SnHfS2Se2 [P2/m], biaxial ε∥ = +1%, (100) plane by RPBE (remark: doubtful: it includes the strain energy of another functional's geometry) -> elastic strain energy -3.785 meV atom⁻¹
ZrHfO4 [Cmmm], biaxial ε∥ = +1%, (001) plane by hybrid DFT (HSE06) -> computed minimum direct band gap 5.136 eV